compound, symmetry, system, functional, remark, density of states N(E) averaged over approximately EF ± 0.2 eV [states/eV per atom]
AgFeY3, P21/m, -, DFT (r2SCAN), -, 1.021
ZrY2P3, I4/mmm, "(100) face, film 5.8 angstroms in thickness", DFT (r2SCAN), -, 0.433
Ni2Ir, I4/mmm, "(001) face, film 20.6 angstroms in thickness", DFT (r2SCAN), -, 1.600
Sn2InPdBa, I4mm, "(100) face, film 7.3 angstroms in thickness", hybrid DFT (HSE06), doubtful, 0.397